{"compound": "AsOF", "space_group": "P2_1, no. 4", "system": "Se-for-O substitution, doped with 8.33% selenium", "method": "MS-B86bl", "calculated widest gap near the Fermi level [eV]": 3.510, "calculated gap between filled and empty levels [eV]": 3.510}